Calculated properties

Task: estimate the r2SCAN+rVV10 result for LiO₆SbSr₃ (R3̄c, No. 167).
Answer: formation energy -2.68 eV/atom

Task: estimate the r2SCAN result for FeN (F4̄3m, No. 216).
Answer: elastic shear modulus 61 GPa and Young modulus 163 GPa

Task: estimate the r2SCAN result for ScNb3C4 (Cmmm).
Answer: elastic shear modulus 204 GPa and Young modulus 492 GPa

Task: estimate the r2SCAN result for InSiTe₃ (P3̄1m, No. 162).
Answer: r2SCAN high-frequency relative permittivity 11.01

Q: What does r2SCAN give for La₃Pd₄Zn₇ (C2/m, No. 12)?
A: The computed bandgap energy is 0.00 eV.

Task: estimate the r2SCAN+rVV10 result for Nd₂O₂S (P3̄m1, No. 164).
Answer: κL along the highest-κ direction at 300 K (r2SCAN, BTE) 17.62 W m-1 K-1

Task: estimate the r2SCANh result for BaO₉Ti₄ (Pmmn, No. 59).
Answer: V/N 12.4 Å³/atom

Task: estimate the r2SCAN+U result for monoclinic LuNiO₃.
Answer: net magnetic moment μ 0.20 μB/atom